1. wurtz-stannite Cu$_{2}$CdSiSe$_{4}$, [100]–[001] shear strain: +6.75%: DFT-LDA computed lowest direct band-gap energy E$_{dir}$ 0.160 eV
2. In$_{2}$Al$_{2}$N$_{3}$Sb (Cm): r2SCAN+SOC (remark: doubtful: it includes the strain energy of another functional's geometry) formation energy per atom -0.4 eV atom⁻¹
3. spinel CdIn$_{2}$O$_{4}$, biaxial ε$_{∥}$ = +1%, (110) plane: vdW-DF-cx computed electronic band gap 0.8 eV
4. Cu10AgAu (C2/m): optB86b-vdW (remark: doubtful: it includes the strain energy of another functional's geometry) mixing energy relative to Cu$_{5}$Au and Cu$_{5}$Ag in the Cmmm structure -0.559 meV atom⁻¹